r2SCAN+rVV10 predicts that H2O adsorbed on hydroxylated monoclinic ZrO2(-111), with 2.3 terminal OH, 2.3 bridging OH and 2.3 H2O per nm² (coverage 0.75 per nm², intact) has a shortest adsorbate–surface O–Zr distance of 2.31 Å, a shortest hydrogen-to-acceptor distance, O-H···O, with the H from the adsorbate of 1.62 Å and a largest change in O-H bond length on adsorption of 0.052 Å.